Calculated properties

Calculations on NaCaLaCl6 in P3 with r²SCAN yield a min. optical phonon freq. at Γ (imag. as negative) of 63.84 1/cm.

Calculations on YRuPO in P4/nmm with PBEsol yield a min. optical phonon freq. at Γ (imag. as negative) of 59.52 1/cm, a basal-plane resistivity due to electron-phonon scattering at 300 K of 35.26 uOhm cm, a c-axis ρe-ph at 300 K of 1462 uOhm cm, an electron-phonon coupling constant λ of 0.483 and a mean free path of electrons at 300 K of 5.772 nm.

With PBEsol, we obtain for scheelite-type YAsO₄ in I4₁/a a min. optical phonon freq. at Γ (imag. as negative) of 149.1 1/cm, a ⟨ε∞⟩ of 4.080, a direction-averaged n(0) of 2.020 and an optical birefringence (extraordinary minus ordinary) of -0.043.

With PBEsol, we obtain for BeZn₃SSe₃ in P3m1 a min. optical phonon freq. at Γ (imag. as negative) of 45.72 1/cm, a ⟨ε∞⟩ of 6.616, a direction-averaged n(0) of 2.572 and an optical birefringence (extraordinary minus ordinary) of 0.047.

With rev-vdW-DF2, we obtain for ordered Cd₀.₂₅Zn₀.₂₅Hg₀.₅S₀.₂₅Te₀.₇₅ in Amm2 a min. optical phonon freq. at Γ (imag. as negative) of -95.07 1/cm.

With PBEsol, we obtain for Ti₂Rh intermetallic in I4/mmm (-1% uniaxial strain along [001]) a min. optical phonon freq. at Γ (imag. as negative) of 177.9 1/cm.

With HSE06, we obtain for BaGaAlSe₄ (barium gallium aluminum selenide) in P4/nbm (+0.75% biaxial strain in the (001) plane) a min. optical phonon freq. at Γ (imag. as negative) of 35.93 1/cm.

With EAM (force field), we obtain for Mg₂Pd intermetallic in I4/mmm (on the lattice of Ti2Pd) a min. optical phonon freq. at Γ (imag. as negative) of 247.0 1/cm.

With r²SCAN, we obtain for ordered Mg₀.₂₅Cd₀.₅Hg₀.₂₅Se in I4̄2m a min. optical phonon freq. at Γ (imag. as negative) of 33.77 1/cm, a directionally averaged lattice thermal conductivity κL at 300 K of 1.971 W m-1 K-1, a κL (⊥ c, 300 K) of 2.020 W m-1 K-1 and an isotopically pure lattice thermal conductivity κ_pure at 300 K, averaged over x, y and z of 1.984 W m-1 K-1.

Calculations on BaPdGa intermetallic in P6̄m2 with PBEsol yield a min. optical phonon freq. at Γ (imag. as negative) of 73.45 1/cm, a basal-plane resistivity due to electron-phonon scattering at 300 K of 31.84 uOhm cm, a c-axis ρe-ph at 300 K of 51.37 uOhm cm, an electron-phonon coupling constant λ of 0.623 and a mean free path of electrons at 300 K of 4.589 nm.

Calculations on Ni₂Ge (nickel germanide) in P6₃/mmc (-1% biaxial strain in the (11-20) plane) with PBEsol yield a min. optical phonon freq. at Γ (imag. as negative) of 90.28 1/cm.

Calculations on ordered PbS₀.₂Te₀.₈ in C2/m with PBEsol yield a min. optical phonon freq. at Γ (imag. as negative) of 32.60 1/cm.